- FrScO2 [I-42d]: GGA-PBEsol bulk modulus 51 GPa
- Cd2Zn3S2Te3 [R3m]: PET-MAD-S 1.6 (machine-learned potential) bulk modulus 50 GPa